First-principles data

ZrTeS4, niobium-for-tellurium substitution in a sheet, 1/6 substitution; r2SCAN; ionization potential: 5.50 eV
In4AlGa3S6Se2, freestanding sheet; LDA; ionization potential: 6.34 eV
monoclinic ordered Bi2S2.5Se0.5(010) slab (space group C2/m, #12), film thickness 6.1 Å; r2SCAN; ionization potential: 5.46 eV
AcTlSe2 (space group R-3m), (11-20) surface, 6.8 Å film; sX-LDA; ionization potential: 4.27 eV